Computed values

We ran ωB97X-D3(BJ) on gaseous MgCl(NHtBu)⁺ (doublet, cation of: (tert-butylamido)chloromagnesium) and found that its distance between the magnesium and chlorine atoms is 2.135 Å, its distance between the magnesium and nitrogen atoms is 2.042 Å and its θ_Cl-Mg-N is 175 °.

We ran ωB97X-D3(BJ) on gaseous MgClBr⁺ (doublet, cation of: bromochloromagnesium) and found that its distance between the magnesium and chlorine atoms is 2.199 Å, its distance between the magnesium and bromine atoms is 2.387 Å and its θ_Br-Mg-Cl is 78 °.

When gaseous MgCl is calculated with PBE0-D3(BJ), the Mg-Cl bond length (central atom to ligand) is 2.211 Å, the IAO charge on the central Mg is 0.87 e and the net atomic charge of the central magnesium atom by Bader partitioning is 0.87 e.

When gaseous MgCl(NEt2)⁻ (doublet, anion of: chloro(diethylamido)magnesium) is calculated with ωB97X-D3(BJ), the distance between the magnesium and chlorine atoms is 2.319 Å, the distance between the magnesium and nitrogen atoms is 1.965 Å and the θ_Cl-Mg-N is 114 °.

When gaseous MgCl(NMe2)⁺ (doublet, cation of: chloro(dimethylamido)magnesium) is calculated with ωB97X-D3(BJ), the distance between the magnesium and chlorine atoms is 2.128 Å, the distance between the magnesium and nitrogen atoms is 2.043 Å and the θ_Cl-Mg-N is 180 °.

We ran ωB97X-D3(BJ) on gaseous MgCl(SH) (name: chloro(sulfanyl)magnesium) and found that its distance between the magnesium and chlorine atoms is 2.175 Å, its distance between the magnesium and sulfur atoms is 2.268 Å and its θ_Cl-Mg-S is 179 °.